Calculated properties

boron carbide (space group Cm), silver interstitial / DD-RSH-CAM / d_min(Ag–B), q = +1 2.00 Å / d_min(Ag–B), q = -1 2.02 Å